Simulation summary

When Mg2SO4 (#13) is calculated with MACE-MPA-0+D3(BJ) (machine-learned potential), the E_f is -1.77 eV/atom.

When the Ta-W-Ir-Pt compound TaWIrPt5 (#38) is calculated with PET-OMat-S (machine-learned potential), the volume per atom is 15.6 A^3/atom.

When InAl2P2Bi (#44) is calculated with PET-OMAD-S (machine-learned potential), the volume per atom is 25.3 A^3/atom.

We ran DFT-HSE06 on FeSeO (#14) (under 20 GPa pressure) and found that its longest center-to-vertex distance in the O coordination polyhedron is 2.037 angstrom and its change in cell volume is -9.912 %.